First-principles data

Compound & Space group & Method & Theoretical band gap [eV] \\
\hline
CdAl$_2$SnAs$_4$ & I-42m & HSE06+D3 & 1.6 \\